First-principles data

Crystal, Space group, Case, Functional, Remark, "Change in the relaxed work of separation per La atom (its segregation energy from the crystal to the new surface, negative if it embrittles) [eV]", Relative change in the relaxed work of separation (from the pure crystal's) [%]
cubic Cu, "Fm-3m, No. 225", "(111) cleavage with La replacing Cu atoms at the fracture plane, 4.52 La atoms/nm² (1 per 4 primitive surface cells), charge-neutral supercell, cleaved between atomic layers 2.06 Å apart", PBEsol on rescaled r2SCAN geometries, the same calculation in r2SCAN missed its lab check; the guests by themselves already part the crystal, -2.42, -53.7
cubic Al, "Fm-3m, No. 225", "(111) cleavage with La replacing Al atoms at the fracture plane, 3.63 La atoms/nm² (1 per 4 primitive surface cells), charge-neutral supercell, cleaved between atomic layers 2.30 Å apart", DFT-r2SCAN, this method missed its lab check; the guests by themselves already part the crystal, -1.51, -46.4